DFT results

Within HSE06 on r2SCAN geometries, a Zn atom (neighbours O at 1.95, 1.98 and 2.02 Å; nearest metal Ga at 2.79 Å; 3.61 Å from the defect) at an O vacancy (charge +1; the missing O was bonded to 2 Ga and 1 Zn; nearest metals Ga at 2.3 Å, Zn at 2.7 Å, Ga at 3.2 Å, Ga at 3.3 Å and Zn at 3.5 Å) in amorphous InGaZnO4 (remark: a learned potential made the glass; this form is never the stable one in HSE06) is found to have a net s spin on the atom (in its PAW sphere) of 0.048 electrons, a net p spin on the atom (in its PAW sphere) of 0.050 electrons and a net d spin on the atom (in its PAW sphere) of 0.008 electrons.